Calculated properties

cesium lead trifluoride (R-3c, #167) | r2SCAN+rVV10 | formation energy -2.73 eV/atom
Ca2 Cd1 S4 Sn1 (Pmm2, #25) | r2SCAN | density 3.98 g/cm³ | energy above competing phases 58 meV/atom | cohesive energy 4.03 eV/atom
In2 Ni1 Y6 (Immm, #71) | r2SCAN | density 5.43 g/cm³ | energy above competing phases 38 meV/atom | cohesive energy 4.20 eV/atom | states at Fermi level 0.70 per eV per atom
Cu1 Eu1 Si1 (Pnma, #62) | r2SCAN | shear modulus 46 GPa | Young's modulus 112 GPa